{"formula": "orthorhombic iridium monosilicide", "sg": "Pnma", "case": "cleavage along the (101) plane, MnP-type, b < a < c, cleaved between atomic layers 0.98 Å apart, both faces Si-terminated", "xc": "r²SCAN+rVV10 on r²SCAN geometries", "remark": "not checked against measurements", "relaxed work of separation (both faces together, in the 1×1 cell) [J/m²]": 4.60, "rigid work of separation (both faces together, unrelaxed) [J/m²]": 5.37, "peak traction (in rigid separation, estimated at r2SCAN's peak opening) [GPa]": 37.9}
{"formula": "Al2O3", "sg": "R-3c", "case": "cleavage on the (01-11) plane, corundum-type structure, a corrugated cut whose sides interlock by 0.44 Å, with O outermost on both sides", "xc": "r²SCAN", "remark": "not checked against measurements; may depend on the slab's thickness", "relaxed work of separation (both faces together, in the 1×1 cell) [J/m²]": 4.61}
{"formula": "ZrC", "sg": "Fm-3m", "case": "cleavage on the (210) plane, cut between atomic planes 1.05 Å apart, with Zr and C outermost on both sides", "xc": "r²SCAN", "remark": "not checked against measurements", "relaxed work of separation (both faces together, in the 1×1 cell) [J/m²]": 5.10, "rigid work of separation (both faces together, unrelaxed) [J/m²]": 6.10, "peak traction (in rigid separation) [GPa]": 37.2, "opening at the peak traction [Å]": 0.6, "rigid work of separation per broken bond [eV]": 1.58}
{"formula": "cubic elemental iron", "sg": "Im-3m", "case": "(100) cleavage with Si replacing Fe atoms at the fracture plane, 1 Si per 4 primitive in-plane unit cells (planar density 3.22 × 10¹⁴ cm⁻²), electrically neutral cell, fracture plane between layers initially 1.39 Å apart", "xc": "r²SCAN on rescaled PBEsol geometries", "remark": "not checked against measurements", "relaxed work of separation (both faces together) [J/m²]": 4.68}
{"formula": "hexagonal scandium", "sg": "P63/mmc", "case": "cleavage along the (0001) plane, cleaved between atomic layers spaced 2.59 Å apart", "xc": "r²SCAN+rVV10 on r²SCAN geometries", "remark": "not checked against measurements", "relaxed work of separation (both faces together, in the 1×1 cell) [J/m²]": 3.02, "rigid work of separation (both faces together, unrelaxed) [J/m²]": 3.03, "peak traction (in rigid separation, estimated at r2SCAN's peak opening) [GPa]": 12.0}
{"formula": "SrO", "sg": "Fm-3m", "case": "cleavage on the (210) plane, cut between atomic planes 1.15 Å apart, with Sr and O outermost on both sides", "xc": "HSE06 on r²SCAN geometries", "remark": "not checked against measurements; may depend on the slab's thickness", "relaxed work of separation (both faces together, in the 1×1 cell) [J/m²]": 1.797}
{"formula": "tetragonal dititanium nitride", "sg": "P42/mnm", "case": "cleavage along the (101) plane, anti-rutile-type structure, cut between atomic planes 1.05 Å apart, with Ti outermost on both sides", "xc": "r²SCAN", "remark": "not checked against measurements; r2SCAN probably overstates the clean faces' magnetism", "relaxed work of separation (both faces together, in the 1×1 cell) [J/m²]": 5.10, "rigid work of separation (both faces together, unrelaxed) [J/m²]": 5.45, "peak traction (in rigid separation) [GPa]": 38.4, "opening at the peak traction [Å]": 0.53, "rigid work of separation per broken bond [eV]": 2.43}
{"formula": "cubic cobalt monoaluminide", "sg": "Pm-3m", "case": "cleavage along the (110) plane, cleaved between atomic layers 1.99 Å apart, each surface terminated by both Co and Al", "xc": "RPBE on rescaled r²SCAN geometries", "remark": "not checked against measurements", "relaxed work of separation (both faces together, in the 1×1 cell) [J/m²]": 3.92}
{"formula": "hexagonal ruthenium metal", "sg": "P63/mmc", "case": "(0001) cleavage with Ta replacing Ru atoms at the fracture plane, 1 Ta per 2 primitive in-plane unit cells (planar density 7.9 × 10¹⁴ cm⁻²), electrically neutral cell, fracture plane between layers initially 2.13 Å apart", "xc": "RPBE on rescaled r²SCAN geometries", "remark": "not checked against measurements", "relaxed work of separation (both faces together) [J/m²]": 4.80}
{"formula": "orthorhombic nickel monogermanide", "sg": "Pnma", "case": "cleavage along the (001) plane, MnP structure type (b < a < c), cut across a 1.00 Å interplanar gap, symmetric Ge termination, reconstruction in a 5.31 Å × 6.91 Å cell", "xc": "RPBE on rescaled r²SCAN geometries", "remark": "not checked against measurements", "relaxed work of separation (both faces together, for the lowest structure found in r2SCAN) [J/m²]": 2.20}